First-principles data

I6Na2Tc [R-3], ultrathin sheet, 2L / HSE06 / calculated band gap: 0.00 eV
LaSeSn [I4/mmm], (100)-oriented surface, d_slab = 8.4 Å / mBEEF / calculated band gap: 0.00 eV
Ca3InN3 [P63/m], (0001)-oriented surface, d_slab = 10.0 Å / HSE06 / calculated band gap: 1.71 eV
Ge2LaPdSi [I4mm], (100)-oriented surface, d_slab = 4.4 Å / HSE06 / calculated band gap: 0.00 eV